First-principles data

4H-CSi (P63mc, hexagonal), H_i–Al_Si, minimum-energy configuration at every charge state
functional: hybrid DFT (HSE06)
remark: the pair may not be bound; not checked against measurements
change in formation energy at a hydrostatic volume change of -1.5% (charge -2, Fermi level at the valence band top): 146 meV
change in formation energy at a hydrostatic volume change of +1.5% (charge -2, Fermi level at the valence band top): -145 meV
change in formation energy at -2% biaxial strain in the (001) plane (charge -2, Fermi level at the valence band top): 135 meV
change in formation energy at +2% biaxial strain in the (001) plane (charge -2, Fermi level at the valence band top): -510 meV
change in formation energy at -1% strain under uniaxial stress along [100] in the most favourable orientation (charge -2, Fermi level at the valence band top): -81 meV
change in formation energy at +1% strain under uniaxial stress along [100] in the most favourable orientation (charge -2, Fermi level at the valence band top): -143 meV

diamond cubic Si (Fd-3m), interstitial O, in its lowest form at each charge
functional: hybrid DFT (HSE06)
change in formation energy at a hydrostatic volume change of -1.5% (charge 0): 116 meV
change in formation energy at a hydrostatic volume change of +1.5% (charge 0): -114 meV
change in formation energy at -2% biaxial strain in the (001) plane in the most favourable orientation (charge 0): 191 meV
change in formation energy at +2% biaxial strain in the (001) plane in the most favourable orientation (charge 0): -190 meV
change in formation energy at -1% strain under uniaxial stress along [110] in the most favourable orientation (charge 0): -9 meV
change in formation energy at +1% strain under uniaxial stress along [110] in the most favourable orientation (charge 0): -98 meV

monoclinic Ga2O3, Ti_Ga–N_O, minimum-energy configuration at every charge state
functional: hybrid DFT (HSE06)
remark: not checked against measurements
change in formation energy at a hydrostatic volume change of -1.5% (charge 0): 41 meV
change in formation energy at a hydrostatic volume change of +1.5% (charge 0): -40 meV
change in formation energy at -2% biaxial strain in the (001) plane (charge 0): 97 meV
change in formation energy at +2% biaxial strain in the (001) plane (charge 0): -99 meV
change in formation energy at -1% strain under uniaxial stress along [100] (charge 0): 18 meV
change in formation energy at +1% strain under uniaxial stress along [100] (charge 0): -17 meV

β-Si3N4 (P63/m), B on Si's site next to C on N's site, in its lowest form at each charge
functional: hybrid DFT (HSE06)
remark: the supercell may bias an open shell's anisotropy; not checked against measurements
change in formation energy at a hydrostatic volume change of -1.5% (charge -1, Fermi level at the valence band top): -76 meV
change in formation energy at a hydrostatic volume change of +1.5% (charge -1, Fermi level at the valence band top): 69 meV
change in formation energy at -2% biaxial strain in the (001) plane (charge -1, Fermi level at the valence band top): -61 meV
change in formation energy at +2% biaxial strain in the (001) plane (charge -1, Fermi level at the valence band top): -5 meV
change in formation energy at -1% strain under uniaxial stress along [100] in the most favourable orientation (charge -1, Fermi level at the valence band top): -16 meV
change in formation energy at +1% strain under uniaxial stress along [100] in the most favourable orientation (charge -1, Fermi level at the valence band top): -5 meV

α-Al2O3, Va_O–N_O, minimum-energy configuration at every charge state
functional: hybrid DFT (HSE06)
remark: the supercell may bias an open shell's anisotropy; not checked against measurements
change in formation energy at a hydrostatic volume change of -1.5% (charge 0): 60 meV
change in formation energy at a hydrostatic volume change of +1.5% (charge 0): -66 meV
change in formation energy at -2% biaxial strain in the (001) plane (charge 0): 93 meV
change in formation energy at +2% biaxial strain in the (001) plane (charge 0): -149 meV
change in formation energy at -1% strain under uniaxial stress along [100] in the most favourable orientation (charge 0): -7 meV
change in formation energy at +1% strain under uniaxial stress along [100] in the most favourable orientation (charge 0): -42 meV

m-O2Zr, O_i, minimum-energy configuration at every charge state
functional: hybrid DFT (HSE06)
remark: not checked against measurements
change in formation energy at a hydrostatic volume change of -1.5% (charge -2, Fermi level at the valence band top): 47 meV
change in formation energy at a hydrostatic volume change of +1.5% (charge -2, Fermi level at the valence band top): -7 meV
change in formation energy at -2% biaxial strain in the (001) plane (charge -2, Fermi level at the valence band top): 140 meV
change in formation energy at +2% biaxial strain in the (001) plane (charge -2, Fermi level at the valence band top): 14 meV
change in formation energy at -1% strain under uniaxial stress along [100] (charge -2, Fermi level at the valence band top): -2 meV
change in formation energy at +1% strain under uniaxial stress along [100] (charge -2, Fermi level at the valence band top): 15 meV

anatase TiO2 (I41/amd), interstitial H, in its lowest form at each charge
functional: hybrid DFT (HSE06)
remark: not checked against measurements
change in formation energy at a hydrostatic volume change of -1.5% (charge +1, Fermi level at the valence band top): 53 meV
change in formation energy at -2% biaxial strain in the (001) plane (charge +1, Fermi level at the valence band top): 22 meV
change in formation energy at -1% strain under uniaxial stress along [100] in the most favourable orientation (charge +1, Fermi level at the valence band top): -5 meV

zinc-blende GeSi, interstitial vanadium, atomically ordered alloy, global-minimum geometry for each charge state q
functional: hybrid DFT (HSE06)
remark: the spin is unsure; not checked against measurements
change in formation energy at a hydrostatic volume change of -1.5% (charge +1, Fermi level at the valence band top): 80 meV
change in formation energy at a hydrostatic volume change of +1.5% (charge +1, Fermi level at the valence band top): -76 meV
change in formation energy at -2% biaxial strain in the (001) plane in the most favourable orientation (charge +1, Fermi level at the valence band top): 204 meV
change in formation energy at +2% biaxial strain in the (001) plane in the most favourable orientation (charge +1, Fermi level at the valence band top): 17 meV
change in formation energy at -1% strain under uniaxial stress along [110] in the most favourable orientation (charge +1, Fermi level at the valence band top): 98 meV
change in formation energy at +1% strain under uniaxial stress along [110] in the most favourable orientation (charge +1, Fermi level at the valence band top): 2 meV

zinc telluride ZnTe (F-43m, cubic), H_i, minimum-energy configuration at every charge state
functional: hybrid DFT (HSE06)
remark: not checked against measurements
change in formation energy at a hydrostatic volume change of -1.5% (charge +1, Fermi level at the valence band top): 86 meV
change in formation energy at a hydrostatic volume change of +1.5% (charge +1, Fermi level at the valence band top): -84 meV
change in formation energy at +2% biaxial strain in the (001) plane in the most favourable orientation (charge +1, Fermi level at the valence band top): -16 meV
change in formation energy at -1% strain under uniaxial stress along [110] in the most favourable orientation (charge +1, Fermi level at the valence band top): 67 meV
change in formation energy at +1% strain under uniaxial stress along [110] in the most favourable orientation (charge +1, Fermi level at the valence band top): -11 meV

ferroelectric orthorhombic HfO2, Va_O–Va_O, minimum-energy configuration at every charge state
functional: hybrid DFT (HSE06)
remark: the pair may not be bound; a doubtful electronic state; not checked against measurements
change in formation energy at a hydrostatic volume change of -1.5% (charge +2, Fermi level at the valence band top): -22 meV
change in formation energy at a hydrostatic volume change of +1.5% (charge +2, Fermi level at the valence band top): 2 meV
change in formation energy at +2% biaxial strain in the (001) plane (charge +2, Fermi level at the valence band top): -87 meV
change in formation energy at -1% strain under uniaxial stress along [100] (charge +2, Fermi level at the valence band top): 1 meV
change in formation energy at +1% strain under uniaxial stress along [100] (charge +2, Fermi level at the valence band top): -14 meV

wurtzite AlN (P63mc), Si on N's site, in its lowest form at each charge
functional: hybrid DFT (HSE06)
remark: not checked against measurements
change in formation energy at a hydrostatic volume change of -1.5% (charge 0): 360 meV
change in formation energy at a hydrostatic volume change of +1.5% (charge 0): -353 meV
change in formation energy at -2% biaxial strain in the (001) plane (charge 0): 594 meV
change in formation energy at +2% biaxial strain in the (001) plane (charge 0): -815 meV
change in formation energy at -1% strain under uniaxial stress along [100] in the most favourable orientation (charge 0): 54 meV
change in formation energy at +1% strain under uniaxial stress along [100] in the most favourable orientation (charge 0): -155 meV

CuAu-I ordered As2GaIn (P-4m2, tetragonal), Si_In, atomically ordered alloy, global-minimum geometry for each charge state q
functional: hybrid DFT (HSE06)
remark: not checked against measurements
change in formation energy at a hydrostatic volume change of -1.5% (charge +1, Fermi level at the valence band top): -83 meV
change in formation energy at a hydrostatic volume change of +1.5% (charge +1, Fermi level at the valence band top): 79 meV
change in formation energy at -2% biaxial strain in the (001) plane (charge +1, Fermi level at the valence band top): -4 meV
change in formation energy at +2% biaxial strain in the (001) plane (charge +1, Fermi level at the valence band top): 52 meV
change in formation energy at -1% strain under uniaxial stress along [100] of the tetragonal cell (charge +1, Fermi level at the valence band top): 36 meV
change in formation energy at +1% strain under uniaxial stress along [100] of the tetragonal cell (charge +1, Fermi level at the valence band top): 38 meV

cubic Sc2O3 (Ia-3), Al on Sc's site, in its lowest form at each charge
functional: hybrid DFT (HSE06)
remark: the supercell may bias an open shell's anisotropy; not checked against measurements
change in formation energy at a hydrostatic volume change of -1.5% (charge -1, Fermi level at the valence band top): -96 meV
change in formation energy at a hydrostatic volume change of +1.5% (charge -1, Fermi level at the valence band top): 88 meV
change in formation energy at -2% biaxial strain in the (001) plane in the most favourable orientation (charge -1, Fermi level at the valence band top): -213 meV
change in formation energy at +2% biaxial strain in the (001) plane in the most favourable orientation (charge -1, Fermi level at the valence band top): 37 meV
change in formation energy at -1% strain under uniaxial stress along [110] in the most favourable orientation (charge -1, Fermi level at the valence band top): -60 meV
change in formation energy at +1% strain under uniaxial stress along [110] in the most favourable orientation (charge -1, Fermi level at the valence band top): -10 meV

InGaZnO4 (P2/m), vacancy of O, with its cations ordered, in its lowest form at each charge
functional: hybrid DFT (HSE06)
remark: not checked against measurements
change in formation energy at a hydrostatic volume change of -1.5% (charge 0): -77 meV
change in formation energy at a hydrostatic volume change of +1.5% (charge 0): 64 meV
change in formation energy at -2% biaxial strain in the (001) plane (charge 0): -298 meV
change in formation energy at +2% biaxial strain in the (001) plane (charge 0): 211 meV
change in formation energy at -1% strain under uniaxial stress along [100] (charge 0): -45 meV
change in formation energy at +1% strain under uniaxial stress along [100] (charge 0): 42 meV

L12 Al3Sc, P_Sc
functional: DFT (PBEsol)
remark: not checked against measurements
change in formation energy at a hydrostatic volume change of -1.5%: 32 meV
change in formation energy at a hydrostatic volume change of +1.5%: -34 meV
change in formation energy at -2% biaxial strain in the (001) plane in the most favourable orientation: 2 meV
change in formation energy at +2% biaxial strain in the (001) plane in the most favourable orientation: -165 meV
change in formation energy at -1% strain under uniaxial stress along [100] in the most favourable orientation: -22 meV
change in formation energy at +1% strain under uniaxial stress along [100] in the most favourable orientation: -33 meV

theta-CuAl2 (I4/mcm), P on Cu's site
functional: DFT (PBEsol)
remark: not checked against measurements
change in formation energy at a hydrostatic volume change of -1.5%: 38 meV
change in formation energy at a hydrostatic volume change of +1.5%: -38 meV
change in formation energy at -2% biaxial strain in the (001) plane: -5 meV
change in formation energy at +2% biaxial strain in the (001) plane: 47 meV
change in formation energy at -1% strain under uniaxial stress along [100]: -4 meV
change in formation energy at +1% strain under uniaxial stress along [100]: 12 meV

zinc-blende GaAs (F-43m), Cu on Ga's site, in its lowest form at each charge
functional: hybrid DFT (HSE06)
change in formation energy at a hydrostatic volume change of -1.5% (charge -2, Fermi level at the valence band top): -22 meV
change in formation energy at a hydrostatic volume change of +1.5% (charge -2, Fermi level at the valence band top): 19 meV
change in formation energy at -2% biaxial strain in the (001) plane in the most favourable orientation (charge -2, Fermi level at the valence band top): -208 meV
change in formation energy at +2% biaxial strain in the (001) plane in the most favourable orientation (charge -2, Fermi level at the valence band top): -256 meV
change in formation energy at -1% strain under uniaxial stress along [110] in the most favourable orientation (charge -2, Fermi level at the valence band top): -128 meV
change in formation energy at +1% strain under uniaxial stress along [110] in the most favourable orientation (charge -2, Fermi level at the valence band top): -61 meV

bixbyite In2O3 (Ia-3), Rh on In's site, in its lowest form at each charge
functional: hybrid DFT (HSE06)
remark: the supercell may bias an open shell's anisotropy; not checked against measurements
change in formation energy at a hydrostatic volume change of -1.5% (charge +1, Fermi level at the valence band top): -109 meV
change in formation energy at a hydrostatic volume change of +1.5% (charge +1, Fermi level at the valence band top): 104 meV
change in formation energy at -2% biaxial strain in the (001) plane in the most favourable orientation (charge +1, Fermi level at the valence band top): -140 meV
change in formation energy at +2% biaxial strain in the (001) plane in the most favourable orientation (charge +1, Fermi level at the valence band top): 157 meV
change in formation energy at -1% strain under uniaxial stress along [110] in the most favourable orientation (charge +1, Fermi level at the valence band top): -34 meV
change in formation energy at +1% strain under uniaxial stress along [110] in the most favourable orientation (charge +1, Fermi level at the valence band top): 17 meV

nickel silicide NiSi2 (Fm-3m, cubic), In_Ni
functional: DFT (PBEsol)
remark: not checked against measurements
change in formation energy at a hydrostatic volume change of -1.5%: 382 meV
change in formation energy at a hydrostatic volume change of +1.5%: -371 meV
change in formation energy at -2% biaxial strain in the (001) plane: 275 meV
change in formation energy at +2% biaxial strain in the (001) plane: -216 meV
change in formation energy at -1% strain under uniaxial stress along [100]: 50 meV
change in formation energy at +1% strain under uniaxial stress along [100]: -39 meV

rhombohedral LaAlO3 (R-3c), Cu on Al's site, in its lowest form at each charge
functional: hybrid DFT (HSE06)
remark: rough, as the host's stress is far from linear; the supercell may bias an open shell's anisotropy; not checked against measurements
change in formation energy at a hydrostatic volume change of -1.5% (charge 0): 68 meV
change in formation energy at a hydrostatic volume change of +1.5% (charge 0): -67 meV
change in formation energy at +2% biaxial strain in the (001) plane (charge 0): -178 meV
change in formation energy at -1% strain under uniaxial stress along [100] in the most favourable orientation (charge 0): 14 meV
change in formation energy at +1% strain under uniaxial stress along [100] in the most favourable orientation (charge 0): -24 meV

wurtzite zinc(II) oxide, Zn-site K, lowest-energy structure taken separately for each charge
functional: hybrid DFT (HSE06)
remark: not checked against measurements
change in formation energy at a hydrostatic volume change of -1.5% (charge 0): 198 meV
change in formation energy at a hydrostatic volume change of +1.5% (charge 0): -197 meV
change in formation energy at -2% biaxial strain in the (001) plane (charge 0): 277 meV
change in formation energy at +2% biaxial strain in the (001) plane (charge 0): -324 meV
change in formation energy at -1% strain under uniaxial stress along [100] in the most favourable orientation (charge 0): 33 meV
change in formation energy at +1% strain under uniaxial stress along [100] in the most favourable orientation (charge 0): -50 meV

theta-NTa, Zr_Ta
functional: DFT (PBEsol)
remark: a doubtful electronic state; not checked against measurements
change in formation energy at a hydrostatic volume change of -1.5%: 94 meV
change in formation energy at a hydrostatic volume change of +1.5%: -95 meV
change in formation energy at -2% biaxial strain in the (001) plane: 222 meV
change in formation energy at +2% biaxial strain in the (001) plane: -230 meV
change in formation energy at -1% strain under uniaxial stress along [100]: 42 meV
change in formation energy at +1% strain under uniaxial stress along [100]: -38 meV

wurtzite GaN (P63mc), Re on Ga's site, in its lowest form at each charge
functional: hybrid DFT (HSE06)
remark: not checked against measurements
change in formation energy at a hydrostatic volume change of -1.5% (charge +1, Fermi level at the valence band top): 78 meV
change in formation energy at a hydrostatic volume change of +1.5% (charge +1, Fermi level at the valence band top): -74 meV
change in formation energy at -2% biaxial strain in the (001) plane (charge +1, Fermi level at the valence band top): 294 meV
change in formation energy at +2% biaxial strain in the (001) plane (charge +1, Fermi level at the valence band top): -145 meV
change in formation energy at -1% strain under uniaxial stress along [100] in the most favourable orientation (charge +1, Fermi level at the valence band top): 79 meV
change in formation energy at +1% strain under uniaxial stress along [100] in the most favourable orientation (charge +1, Fermi level at the valence band top): -22 meV

magnesium oxide MgO (Fm-3m, cubic), Va_Mg–Va_Mg, minimum-energy configuration at every charge state
functional: hybrid DFT (HSE06)
remark: the pair may not be bound; the supercell may bias an open shell's anisotropy; not checked against measurements
change in formation energy at a hydrostatic volume change of -1.5% (charge -3, Fermi level at the valence band top): 160 meV
change in formation energy at a hydrostatic volume change of +1.5% (charge -3, Fermi level at the valence band top): -172 meV
change in formation energy at -2% biaxial strain in the (001) plane in the most favourable orientation (charge -3, Fermi level at the valence band top): 43 meV
change in formation energy at +2% biaxial strain in the (001) plane in the most favourable orientation (charge -3, Fermi level at the valence band top): -460 meV
change in formation energy at -1% strain under uniaxial stress along [110] in the most favourable orientation (charge -3, Fermi level at the valence band top): -60 meV
change in formation energy at +1% strain under uniaxial stress along [110] in the most favourable orientation (charge -3, Fermi level at the valence band top): -233 meV

hafnium zirconium oxide HfZrO4 (Pc, monoclinic), Ta_Hf, atomically ordered alloy, global-minimum geometry for each charge state q
functional: hybrid DFT (HSE06)
remark: not checked against measurements
change in formation energy at a hydrostatic volume change of -1.5% (charge +1, Fermi level at the valence band top): -73 meV
change in formation energy at a hydrostatic volume change of +1.5% (charge +1, Fermi level at the valence band top): 61 meV
change in formation energy at -2% biaxial strain in the (001) plane (charge +1, Fermi level at the valence band top): -124 meV
change in formation energy at +2% biaxial strain in the (001) plane (charge +1, Fermi level at the valence band top): 60 meV
change in formation energy at -1% strain under uniaxial stress along [100] (charge +1, Fermi level at the valence band top): 11 meV
change in formation energy at +1% strain under uniaxial stress along [100] (charge +1, Fermi level at the valence band top): -15 meV

MnP-type NiSi, C_Si
functional: DFT (PBEsol)
remark: not checked against measurements
change in formation energy at a hydrostatic volume change of -1.5%: -98 meV
change in formation energy at a hydrostatic volume change of +1.5%: 86 meV
change in formation energy at -2% biaxial strain in the (001) plane: -276 meV
change in formation energy at +2% biaxial strain in the (001) plane: 161 meV
change in formation energy at -1% strain under uniaxial stress along [100]: -2 meV
change in formation energy at +1% strain under uniaxial stress along [100]: 0 meV

α-quartz GeO2 (P3121, trigonal), H_i–F_O, minimum-energy configuration at every charge state
functional: hybrid DFT (HSE06)
remark: not checked against measurements
change in formation energy at a hydrostatic volume change of -1.5% (charge 0): 50 meV
change in formation energy at a hydrostatic volume change of +1.5% (charge 0): -50 meV
change in formation energy at -2% biaxial strain in the (001) plane (charge 0): 57 meV
change in formation energy at +2% biaxial strain in the (001) plane (charge 0): -71 meV
change in formation energy at -1% strain under uniaxial stress along [100] in the most favourable orientation (charge 0): 0 meV
change in formation energy at +1% strain under uniaxial stress along [100] in the most favourable orientation (charge 0): -34 meV

cubic O3Y2 (Ia-3, cubic), O_i, minimum-energy configuration at every charge state
functional: hybrid DFT (HSE06)
remark: the supercell may bias an open shell's anisotropy; not checked against measurements
change in formation energy at a hydrostatic volume change of -1.5% (charge +1, Fermi level at the valence band top): 127 meV
change in formation energy at a hydrostatic volume change of +1.5% (charge +1, Fermi level at the valence band top): -126 meV
change in formation energy at -2% biaxial strain in the (001) plane in the most favourable orientation (charge +1, Fermi level at the valence band top): 122 meV
change in formation energy at +2% biaxial strain in the (001) plane in the most favourable orientation (charge +1, Fermi level at the valence band top): -159 meV
change in formation energy at -1% strain under uniaxial stress along [110] in the most favourable orientation (charge +1, Fermi level at the valence band top): 9 meV
change in formation energy at +1% strain under uniaxial stress along [110] in the most favourable orientation (charge +1, Fermi level at the valence band top): -69 meV

cassiterite (O2Sn), Mn_Sn, minimum-energy configuration at every charge state
functional: hybrid DFT (HSE06)
remark: the supercell may bias an open shell's anisotropy; not checked against measurements
change in formation energy at a hydrostatic volume change of -1.5% (charge 0): -175 meV
change in formation energy at a hydrostatic volume change of +1.5% (charge 0): 164 meV
change in formation energy at -2% biaxial strain in the (001) plane (charge 0): -253 meV
change in formation energy at +2% biaxial strain in the (001) plane (charge 0): 203 meV
change in formation energy at -1% strain under uniaxial stress along [100] (charge 0): -24 meV
change in formation energy at +1% strain under uniaxial stress along [100] (charge 0): 24 meV

O4SiZr (I41/amd, tetragonal), H_i–F_O, minimum-energy configuration at every charge state
functional: hybrid DFT (HSE06)
remark: the pair may not be bound; not checked against measurements
change in formation energy at a hydrostatic volume change of -1.5% (charge +2, Fermi level at the valence band top): 93 meV
change in formation energy at a hydrostatic volume change of +1.5% (charge +2, Fermi level at the valence band top): -94 meV
change in formation energy at -2% biaxial strain in the (001) plane (charge +2, Fermi level at the valence band top): 140 meV
change in formation energy at +2% biaxial strain in the (001) plane (charge +2, Fermi level at the valence band top): -126 meV
change in formation energy at -1% strain under uniaxial stress along [100] in the most favourable orientation (charge +2, Fermi level at the valence band top): -46 meV
change in formation energy at +1% strain under uniaxial stress along [100] in the most favourable orientation (charge +2, Fermi level at the valence band top): -116 meV

HfSiO4 (I41/amd), vacancy of O next to interstitial H, in its lowest form at each charge
functional: hybrid DFT (HSE06)
remark: not checked against measurements
change in formation energy at a hydrostatic volume change of -1.5% (charge -3, Fermi level at the valence band top): 96 meV
change in formation energy at a hydrostatic volume change of +1.5% (charge -3, Fermi level at the valence band top): -133 meV
change in formation energy at -2% biaxial strain in the (001) plane (charge -3, Fermi level at the valence band top): -36 meV
change in formation energy at +2% biaxial strain in the (001) plane (charge -3, Fermi level at the valence band top): -169 meV
change in formation energy at -1% strain under uniaxial stress along [100] in the most favourable orientation (charge -3, Fermi level at the valence band top): -38 meV
change in formation energy at +1% strain under uniaxial stress along [100] in the most favourable orientation (charge -3, Fermi level at the valence band top): -59 meV

Ag (Fm-3m, cubic), Ta_Ag
functional: DFT (PBEsol)
remark: this method missed its lab check
change in formation energy at a hydrostatic volume change of -1.5%: 13 meV
change in formation energy at a hydrostatic volume change of +1.5%: -9 meV
change in formation energy at -2% biaxial strain in the (111) plane: 22 meV
change in formation energy at +2% biaxial strain in the (111) plane: 2 meV
change in formation energy at -1% strain under uniaxial stress along [100]: 0 meV
change in formation energy at +1% strain under uniaxial stress along [100]: -3 meV